formula; symmetry; functional; remark; magnetic moment per atom [μB/atom]
Au₂Ca₅N₄; P4/ncc, no. 130; r²SCAN; -; 0.00
Co4Ni3; R3; r2SCAN+rVV10; -; 1.34
La4GeTe3; Pm-3m; r2SCAN+rVV10; -; 0.00
GaCuSr₂O₃S; P4/nmm, no. 129; r²SCAN; -; 0.00
Li2ZrF6; P-31m; r2SCAN+D4; -; 0.00
V₂Ca₃O₈; Cmce, no. 64; HSE06; -; 0.00
Ni₃TeSe; R3, no. 146; r2SCAN+rVV10; -; 0.00
Sc2Co3Si5; C2/c; r²SCAN; the magnetic order is undecided; 0.00
Fe₄YDy; F-43m, no. 216; r²SCAN; 4f moments left out; 1.25
Nb₃B₂; P-3m1, no. 164; r2SCAN+rVV10; -; 0.00
ZrMo2O8; P-31c; r2SCAN+rVV10; -; 0.00
InMg₂LiTe₄; I-42m, no. 121; HSE06+D3; -; 0.00
Sc₅CS₄; I4/m, no. 87; r²SCAN; -; 0.00
Bi₃OTe₃; P6₃/m, no. 176; r2SCAN+rVV10; -; 0.00
Ba2TeF2; P-3m1; r²SCAN; -; 0.00
Au5CdAl2; Immm; r²SCAN; -; 0.00